low quartz (silicon dioxide), O_i–H_i pair, charge 0, C1 symmetry, local vibrational mode: the 2nd highest of 2, a bend or wag of H across its bond to O, in a phonon gap by r2SCAN meta-GGA (remark: its lab check passed, but had no case like this) → harmonic frequency 990 1/cm, harmonic vibrational frequency with ¹⁸O substituted for ¹⁶O at the defect O atom 989 1/cm